First-principles data

trigonal Hf3S4Se2 (P31m, No. 157) / r²SCAN+D3(BJ)+SOC (remark: doubtful: it includes the strain energy of another functional's geometry) / formation energy: -1.8 eV per atom
monoclinic tantalum niobium oxide (TaNbO5) (P2/m, No. 10), neutral tantalum-on-niobium antisite, periodic cell with 28 atoms / r²SCAN / mean outward shift of the defect site's first shell of neighbours: -0.008 Å / largest shift of a host atom: 0.171 Å
rhombohedral barium lanthanum yttrium telluride (Ba4La3YTe8) (R-3m, No. 166), calcium dopant on a barium site (site 1 of 2), 1 of 8 replaced / r²SCAN / substitution energy: 0.9 eV
Sc4Ru3Co (I4/mmm), neutral C interstitial, 32-atom cell, from the pure elements / GGA-PBEsol (remark: doubtful) / formation energy: 0.0 eV
rhombohedral scandium indium sulfide (Sc2InS) (R-3m, No. 166) / GGA-PBEsol / lowest optical phonon at the zone centre (negative if imaginary): 102.7 cm⁻¹
trigonal hafnium tantalum carbide (HfTa5C6) (P-3m1, No. 164), zirconium dopant on a hafnium site, 1 of 4 replaced / r²SCAN+SOC (remark: doubtful: it includes the strain energy of another functional's geometry) / substitution energy: 0.2 eV
Mg4Sc6HfZr (I4/mmm) / PET-MAD-S 1.6 (machine-learned potential) / formation energy: 0.0 eV per atom
hexagonal Ir-Co compound IrCo11 (P-6m2, No. 187) / HSE (remark: doubtful: it includes the strain energy of another functional's geometry) / formation energy: 0.0 eV per atom
cinnabar-type CdTe (P3121), Ni substituting for Cd, 1 in 12 / r²SCAN+rVV10 (remark: doubtful: it includes the strain energy of another functional's geometry) / substitution energy: 1.4 eV
trigonal Al4AsPSb2 (P3m1, No. 156), (11-20) facet, 8.3 Å thick / r²SCAN / electron affinity: 3.8 eV
tetragonal Ru-Pt-Al compound RuPtAl2 (P4/mmm, No. 123), neutral aluminum-on-ruthenium antisite, periodic cell with 32 atoms / HSE / density of states within about 0.4 eV of the Fermi level: 0.146 states/eV per atom
trigonal niobium vanadium nitride (Nb3VN4) (P3m1, No. 156), (11-20) facet, 7.8 Å thick / HSE / calculated band gap: 0.0 eV
tetragonal Fe-Rh-Ga compound FeRh5Ga4 (P4/mmm, No. 123) / AM05 (remark: doubtful: it includes the strain energy of another functional's geometry) / formation energy: -0.6 eV per atom
Ti2TaAl9 (C2/m), (100) surface, 20.5 Å film / BEEF-vdW / work function: 4.4 eV
tetragonal Pt-Pd-Au compound Pt2PdAu9 (P4/mmm, No. 123), zinc dopant on a gold site (site 2 of 4), 1 of 18 replaced / GGA-PBEsol / density of states within about 0.4 eV of the Fermi level: 0.386 states/eV per atom
monoclinic hafnium sulfide (HfS3) (P21/m, No. 11), ruthenium dopant on a sulfur site (site 2 of 3), 16.7% Ru-doped / r²SCAN+SOC (remark: doubtful: the moment doesn't fit the electron count, so bands are partly filled on this k-mesh) / net spin moment of the cell: 1.123 μB / largest spin moment on one atom: 0.873 μB / largest orbital moment on one atom, in size: 0.087 μB
tetragonal La-Co-Ga compound LaCoGa6 (P4/mmm, No. 123) / GGA-PBEsol / density of states within about 0.4 eV of the Fermi level: 0.412 states/eV per atom
monoclinic LaNa2S3SbTe (Pm, No. 6) / PET-OMAD-S (machine-learned potential) / elastic Debye temperature: 202.4 K
tetragonal titanium niobium antimonide (Ti2NbSb) (P4/mmm, No. 123), (110) facet, 9.7 Å thick / GGA-PBEsol / work function: 4.3 eV
tetragonal beryllium mercury telluride (BeHg3Te4) (I-42m, No. 121) / GGA-PBEsol (remark: doubtful: the gap is so narrow that the bands may be crossed or inverted) / calculated smallest direct gap: 0.055 eV
trigonal C5NbSi2Ti2 (P3m1, No. 156), germanium dopant on a silicon site (site 1 of 2), 1 of 8 replaced / WC / density of states within about 0.4 eV of the Fermi level: 0.314 states/eV per atom
rhombohedral Al2As4BIn (R3m, No. 160), (11-20) facet, 3.9 Å thick / DFT-LDA / electron affinity: 3.8 eV
tetragonal Ta-Pt compound TaPt (P4/mmm, No. 123), (110) facet, 13.8 Å thick / EAM (force field) / surface energy: 2.0 J/m²
rocksalt NZr (Fm-3m, No. 225), rhenium dopant on a zirconium site, 1 of 16 replaced / GGA-PBEsol / substitution energy: 5.1 eV